DFT results

| Compound | Space group | System | Method | Remark | Result |
|---|---|---|---|---|---|
| hydrogenated amorphous silicon carbonitride (a-SiCN:H, 39 at.% H, Si36N22C28H54 cell) | - | one H2 molecule, at the bottleneck of one simulation cell, centered 1.96 Å from the nearest atom of the unperturbed glass, shortest guest–host contact H···H 1.84 Å | r²SCAN+rVV10 | not checked against measurements; the glass is a bond-switching model | energy barrier for permeation from the gas phase to the highest saddle point on the most favourable path through the glass 0.14 eV; activation energy for diffusion, from the most stable site to the top of the easiest path through the glass 0.26 eV; ZPE correction to the activation energy of permeation 0.08 eV |
| cubic Mo | Im-3m, cubic | Al_Mo + N_i defect complex, supercell of 108 sites, pair distance 3.53 Å, 2 shared host neighbours, N with 6 neighbouring Mo | r2SCAN meta-GGA | - | nearest N–Mo separation 1.94 Å |
| hydroxylated α-Al2O3(0001) with 15.3 bridging OH/nm², after substitution of 10.2 OH/nm² by Cl | - | 1.37 nm^2 surface supercell | r²SCAN+rVV10 | a rebuilt layer, which a real surface needn't reach | vacuum-level shift ΔE_vac from the unmodified surface, with the slab-interior potential as reference 3.12 eV |
| quartz (SiO2) | P3221, trigonal | silicon-site iron (Fe_Si), total magnetic moment 3 μB for q = +1 and 4 μB for q = 0 | DD-r²SCAN | such values missed their lab check | Eem^vert (e⁻ capture, initial q = +1) 7.03 eV; optical ionization energy (vertical) for electron detrapping from charge 0 10.05 eV; photon energy of vertical emission on hole capture at charge 0, if radiative 0.53 eV; vertical photoionisation energy for hole release from charge state +1 3.55 eV |